Computed values

compound; case; functional; remark; result
low quartz (silica); zinc-for-silicon substitution, charge -2, atom: O with 1 Si at 1.56 Å and 1 Zn at 1.92 Å, 1.9 Å from the defect; PBEsol ΔSCF on r2SCAN geometries; such values missed their lab check; O 1s core-electron binding energy shift (ΔCEBE) relative to the pristine lattice -4.13 eV
amorphous InGaZnO4; "O atom (neighbours Ga at 1.87 Å (which has 4 O), Ga at 1.92 Å (4 O), In at 2.11 Å (5 O); 2.56 Å from the defect) at an O vacancy (charge +2; the missing O was bonded to 2 In and 2 Ga; nearest metals Ga at 2.2 Å, In at 2.3 Å, Ga at 2.3 Å, In at 2.7 Å and Zn at 3.0 Å)"; r2SCAN ΔSCF; "not checked against measurements; a learned potential made the glass; includes a lasting rearrangement of the glass; without the cell's charged background, about 0.2 eV higher per unit of positive charge"; O 1s core-level shift (CLS) from the mean O binding energy in the pristine film 0.72 eV